Crystal	Symmetry	System	Functional	Remark	Result
Hf2WC3	I4/mmm	-	optB88-vdW	-	DOS within ~0.2 eV of EF 0.356 states/eV per atom
K₄Ni₂VO₆	C2/m	-	r2SCAN	-	calculated gap between occupied and unoccupied bands at the sampled k-points (may overestimate the band gap, reported as 0 below 0.1 eV) 0.74 eV
ordered Ga₀.₅Al₀.₅Sb	Pmc2₁	-	LDA	-	orientationally averaged effective hole mass (harmonic average) 0.106 m₀
TiRuO4	P-421m	-	PBE	-	enthalpy of formation -1.97 eV/atom
InGa₂Al₃N₆	P3m1	biaxially strained by -2.4% in the (10-10) plane, cell otherwise fixed	PBE0	-	calculated direct band gap 3.292 eV
In₄C₂Ge	R3m	-	LDA	-	enthalpy of formation 0.84 eV/atom
hafnium(IV) chloride	P2/c	-	PBE+D3(BJ)	without LO-TO splitting	highest phonon wavenumber at q = 0 (without LO–TO splitting) 385 cm^-1
GeSnO₃	Amm2	pressure: 2.5 GPa	PBE	-	cell length a 3.979 Å; cell parameter along the b axis 5.785 Å; unit-cell parameter c 5.852 Å; ρ_calc 5.901 g/cm³; mean nearest-neighbour (NN) spacing 1.976 Å; minimum distance from Sn to its nearest neighbors 2.003 Å